Task: estimate the PET-OMAD-S (machine-learned potential) result for SnZrN2 (Ima2) (remark: without LO-TO splitting).
Answer: top optical phonon 750 cm⁻¹

Task: estimate the LDA result for a 2D sheet of indium monoselenide (remark: without LO-TO splitting).
Answer: top optical phonon 234 cm⁻¹

Task: estimate the RPBE result for a 2D sheet of CuSnO2 (remark: without LO-TO splitting).
Answer: top optical phonon 503 cm⁻¹

Task: estimate the PET-OMat-S (machine-learned potential) result for Pt3PdSi4 (Pm) (remark: without LO-TO splitting).
Answer: top optical phonon 401 cm⁻¹

Task: estimate the GGA-PBEsol result for ThRh2 (P63/mmc) (under 1.5 GPa pressure) (remark: without LO-TO splitting).
Answer: top optical phonon 158 cm⁻¹

Q: What does AM05 give for BaS (Fm-3m) (on the lattice of PbS) (remark: without LO-TO splitting)?
A: The top optical phonon is 208 cm⁻¹.
When unstrained BaS (NaCl type, Fm-3m) is measured, the zone-centre TO phonon is 158 cm⁻¹.

Q: What does GGA-PBE give for AlCu (P63/mmc) (remark: doubtful; without LO-TO splitting)?
A: The top optical phonon is 270 cm⁻¹.

Q: What does EAM (force field) give for FeCoPd2 (Pmmm) (remark: without LO-TO splitting)?
A: The top optical phonon is 252 cm⁻¹.

Q: What does PET-OMAD-S (machine-learned potential) give for molybdenum mononitride (P63/mmc) (remark: without LO-TO splitting)?
A: The top optical phonon is 618 cm⁻¹.

Q: What does SevenNet-0 (machine-learned potential) give for InGa2AlO6 (R3) (remark: without LO-TO splitting)?
A: The top optical phonon is 645 cm⁻¹.

Task: estimate the r2SCAN+rVV10 result for graphite (carbon) (P63/mmc) (biaxially strained by +1% in the (0001) plane) (remark: without LO-TO splitting).
Answer: top optical phonon 1544 cm⁻¹
Measurements on unstrained C (graphite, P63/mmc) find a highest zone-centre phonon of 1588 cm⁻¹ (E1u infrared-active mode, infrared spectroscopy).

Task: estimate the GGA-PBE result for Li2YInO4 (I-4m2) (remark: without LO-TO splitting).
Answer: top optical phonon 504 cm⁻¹